Computed values

crystal  space group  system  theory  work function φ [eV]
Pt3In2Sb  Cmcm, no. 63  (010)-oriented surface, 10.6 Å film  DFT (PBEsol)  4.36
TiNiGeSi  Pmn21  (100) surface, 7.7 Å film  r2SCAN meta-GGA  4.35
ZrCoNiZn  F-43m  (110) surface, 4.2 Å film  r2SCAN+rVV10  3.79
Ta5Mo  C2/m  (100) surface, 9.8 Å film  DFT (PBEsol)  3.89